Calculations on the (010) surface of orthorhombic platinum monosilicide (film thickness 3.6 Å) with AM05 yield a surface energy per unit area of 1.51 J m-2.
Calculations on the (001) surface of C49-titanium disilicide (film thickness 5.4 Å) with PET-MAD-S 1.6 (machine-learned potential) yield a surface energy per unit area of 1.94 J m-2.
With vdW-DF2, we obtain for ordered Hf0.8Ti0.2C in C2/m a density of states N(E) averaged over approximately EF ± 0.4 eV of 0.149 states/eV per atom.
Calculations on a neutral Se vacancy (site 1 of 3) in Mo2SSe3 in P3m1 (24-atom cell) with HSE06@PBE yield a theoretical largest gap near EF of 0.867 eV and a theoretical highest occupied to lowest unoccupied eigenvalue gap of 0.867 eV.